With r2SCAN+rVV10, we obtain for the 4H-SiC(000-1) surface with every top C atom bearing one H, once 12.2 H/nm² have been adsorbed (0.98 nm² surface cell) (remark: a rebuilt layer, which a real surface needn't reach; from a provisional projection; on the hexagonally stacked one of this polytype's two terraces) an average C-Si back-bond ICOHP before surface modification (bonds that stay intact, surface C that receives 1 added H) of -7.24 eV and a mean ICOHP of remaining carbon–silicon back bonds after the modification at surface C attached to 1 added H of -7.34 eV.